Task: estimate the HSEsol result for B8FeMn (P2/m, #10).
Answer: magnetization M 0.07 μ_B/atom